MgV2HfO6 in R3 | DFT-r2SCAN | lattice constant a: 5.157 Å | lattice constant c: 13.94 Å
BaHOBr in Pnma, no. 62, tellurium substitutional on bromine, 1 in 8 | DFT-HSE06 | lattice constant a: 7.573 Å | lattice constant b: 4.412 Å | lattice constant c: 10.97 Å | mean distance from the doped site to its 2 nearest neighbours: 3.009 Å | change in volume per atom: 2.141 %